Computed values

We ran DFT (LDA) on rhombohedral TaCoSi in R-3m and found that its formation energy is -0.3 eV per atom.
When MoW3Rh8 in P-1 is calculated with DFT (PBEsol), the formation energy is -0.3 eV per atom.
We ran WC on MgCdC2N4 in R-3m and found that its formation energy is -0.3 eV per atom.
When trigonal CdMg2ZnS4 in P3m1 (P3m1 order with 10% unlike pairs) is calculated with DFT (LDA) (remark: doubtful: it includes the strain energy of another functional's geometry), the formation energy is -1.1 eV per atom.
We ran DFT (PBEsol) on hexagonal EuHg2 in P6/mmm and found that its formation energy is -0.6 eV per atom.
We ran SevenNet-l3i5 (machine-learned potential) on WCo2Ni in I-4m2 and found that its formation energy is -0.1 eV per atom.
When orthorhombic Na2MgCl2Br2 in Cmmm is calculated with DFT (PBEsol), the formation energy is -1.8 eV per atom.
When hexagonal YAgAl in P-6m2 is calculated with DFT (PBEsol), the formation energy is -0.5 eV per atom.